(2-1-13) Ti6N surface (R-3, #148) by DFT-r2SCAN => surface energy per unit area 2.1 J/m^2
CaYF5 (C2/c, #15) by DFT-r2SCAN => clamped-ion permittivity ε_∞ computed with the r2SCAN functional 2.39
Mn4As3 (C2/m, #12) by DFT-r2SCAN => shear modulus G 38 GPa, Young modulus 95 GPa
Ca3Ga2P4 (C2/c, #15) by r2SCAN+rVV10 => magnetic moment per atom 0.0 μ_B/atom
RbZnP (P63/mmc, #194) by DFT-HSE06 => computed electronic band gap 1.4 eV
chalcopyrite AgGaS2 (I-42d) by DFT-r2SCAN => ρ_calc 4.66 g/cm³, E_hull (compound itself excluded from the hull) -71 meV per atom, cohesive energy 3.52 eV atom⁻¹; vs experiment: density = 4.58 g/cm³
Ti2AuAl (I4/mmm, #139) by DFT-r2SCAN => shear modulus G 61 GPa, Young modulus 159 GPa
Zr5Tl2C3 (R-3m, #166) by DFT-r2SCAN => elongation of the equilibrium crystal habit 1, degree of flatness of the equilibrium particle shape 1.02, fractional area of the dominant set of symmetry-equivalent faces on the Wulff polyhedron 35 %, weighted surface energy γ̄ (Wulff shape) 1.791 J/m^2, formation energy at a particle size of 5 nm -0.565 eV atom⁻¹, sphericity of the Wulff shape 0.91
Mg3Ga2Se6 (R3) by r2SCAN+rVV10 => magnetic moment per atom 0.0 μ_B/atom
CuAu-I ordered In0.5Ga0.5As, Fe(In) center by the study of a defect (r2SCAN+rVV10, along one configuration coordinate) => full width at half maximum of the defect emission at 300 K 0.14 eV
Er3OS2F3 (Cc) by DFT-r2SCAN => bulk modulus B_0 122 GPa
BiScO3 (R3c) by DFT-HSE06 => computed smallest direct band-gap energy E_g,dir 4.36 eV, computed band gap in the presence of spin-orbit coupling 3.83 eV